First-principles data

- α-cristobalite SiO2(101) with surface densities of 2.4 × 10^14 cm⁻² OSiMe3 and 2.4 × 10^14 cm⁻² OH, etch step (*O)Si(CH3)3 + HI(g) → (*O)SiI(CH3)2 + CH4(g) (HI replacing CH3), 1.63 nm² cell: r²SCAN+rVV10 transition-state Bader charge of the reacting Si atom 2.96 e, transition-state Bader charge of the reacting C atom -0.24 e, transition-state Bader charge of the reacting I atom -0.70 e, transition-state Bader charge of the reacting H atom -0.02 e